Relaxed structures from a DFT study of the reaction Al(N(CH3)2)3* → Al(N(CH3)2)2* + N(CH3)2* on Al-terminated RuAl(100) precovered with 1.9 tmm per nm²

They can include metastable forms and reference structures, such as a clean host or a free molecule. Learned potentials proposed many of the starting structures, and made any amorphous part.

A slab (Al72C12H18Ru54), relaxed in rev-vdW-DF2 with the first 72 atoms held:
156
Lattice="12.6974 0 0 0 12.6974 0 0 0 27.5" pbc="T T F"
Al 0 0 6
Al 4.233 0 6
Al 8.465 0 6
Al 2.116 2.116 6
Al 6.349 2.116 6
Al 10.581 2.116 6
Al 0 4.233 6
Al 4.233 4.233 6
Al 8.465 4.233 6
Al 2.116 6.349 6
Al 6.349 6.349 6
Al 10.581 6.349 6
Al 0 8.465 6
Al 4.233 8.465 6
Al 8.465 8.465 6
Al 2.116 10.581 6
Al 6.349 10.581 6
Al 10.581 10.581 6
Ru 2.116 0 7.496
Ru 6.349 0 7.496
Ru 10.581 0 7.496
Ru 0 2.116 7.496
Ru 4.233 2.116 7.496
Ru 8.465 2.116 7.496
Ru 2.116 4.233 7.496
Ru 6.349 4.233 7.496
Ru 10.581 4.233 7.496
Ru 0 6.349 7.496
Ru 4.233 6.349 7.496
Ru 8.465 6.349 7.496
Ru 2.116 8.465 7.496
Ru 6.349 8.465 7.496
Ru 10.581 8.465 7.496
Ru 0 10.581 7.496
Ru 4.233 10.581 7.496
Ru 8.465 10.581 7.496
Al 0 0 8.993
Al 4.233 0 8.993
Al 8.465 0 8.993
Al 2.116 2.116 8.993
Al 6.349 2.116 8.993
Al 10.581 2.116 8.993
Al 0 4.233 8.993
Al 4.233 4.233 8.993
Al 8.465 4.233 8.993
Al 2.116 6.349 8.993
Al 6.349 6.349 8.993
Al 10.581 6.349 8.993
Al 0 8.465 8.993
Al 4.233 8.465 8.993
Al 8.465 8.465 8.993
Al 2.116 10.581 8.993
Al 6.349 10.581 8.993
Al 10.581 10.581 8.993
Ru 2.116 0 10.489
Ru 6.349 0 10.489
Ru 10.581 0 10.489
Ru 0 2.116 10.489
Ru 4.233 2.116 10.489
Ru 8.465 2.116 10.489
Ru 2.116 4.233 10.489
Ru 6.349 4.233 10.489
Ru 10.581 4.233 10.489
Ru 0 6.349 10.489
Ru 4.233 6.349 10.489
Ru 8.465 6.349 10.489
Ru 2.116 8.465 10.489
Ru 6.349 8.465 10.489
Ru 10.581 8.465 10.489
Ru 0 10.581 10.489
Ru 4.233 10.581 10.489
Ru 8.465 10.581 10.489
Al 8.466 0.002 11.926
Al 0.021 -0.001 11.951
Al 4.213 -0.001 11.951
Al 2.117 2.125 11.952
Al 6.351 2.146 11.976
Al 10.581 2.145 11.976
Al 4.251 4.241 11.979
Al 8.466 4.221 11.975
Al 12.681 4.241 11.978
Al 2.118 6.348 11.973
Al 6.333 6.348 12.004
Al 10.599 6.348 12.004
Al 4.242 8.456 11.97
Al 8.465 8.459 11.955
Al 12.691 8.456 11.969
Al 2.118 10.574 11.952
Al 6.35 10.559 11.966
Al 10.582 10.56 11.965
Ru 6.308 12.694 13.421
Ru 10.625 12.693 13.421
Ru 2.119 0.001 13.473
Ru 4.271 2.096 13.527
Ru 8.468 2.125 13.488
Ru 12.664 2.096 13.527
Ru 2.118 4.242 13.507
Ru 8.467 6.318 13.451
Ru 2.119 8.457 13.5
Ru 4.271 10.601 13.532
Ru 8.467 10.584 13.481
Ru 12.664 10.6 13.529
Ru 6.383 4.22 13.597
Ru 10.552 4.219 13.595
Ru 4.282 6.35 13.603
Ru 12.653 6.35 13.602
Ru 6.348 8.492 13.559
Ru 10.586 8.492 13.557
Al 8.467 0.009 14.619
Al 2.118 2.11 14.713
Al 8.467 8.473 14.716
Al 2.118 10.588 14.713
Al 4.256 4.199 14.783
Al 12.678 4.199 14.783
Al 2.119 6.35 14.774
Al 4.238 8.499 14.791
Al 12.695 8.498 14.789
Al 4.167 -0.001 14.915
Al 0.071 12.695 14.912
Al 6.389 1.991 14.98
Al 10.548 1.987 14.983
Al 8.469 4.155 14.966
Al 6.484 6.369 15.017
Al 10.455 6.369 15.012
Al 6.392 10.7 14.989
Al 10.544 10.699 14.988
C 6.388 1.269 17.024
C 10.564 1.261 17.027
C 6.39 11.413 17.027
C 10.559 11.404 17.027
C 4.276 12.691 17.043
C 12.675 12.68 17.04
C 8.479 4.313 17.097
C 7.202 6.427 17.056
C 9.752 6.428 17.053
C 5.699 12.69 17.121
C 11.252 12.681 17.121
C 8.478 5.737 17.159
H 7.44 1.235 17.339
H 7.236 7.488 17.343
H 9.72 7.489 17.338
H 9.51 11.444 17.348
H 7.441 11.451 17.343
H 0.49 0.897 17.36
H 3.767 0.91 17.363
H 9.515 1.226 17.35
H 7.565 3.809 17.429
H 9.396 3.811 17.421
H 0.489 11.761 17.351
H 3.765 11.775 17.362
H 5.854 2.072 17.555
H 11.102 2.062 17.556
H 6.397 5.906 17.596
H 10.562 5.908 17.588
H 5.859 10.609 17.559
H 11.091 10.598 17.555
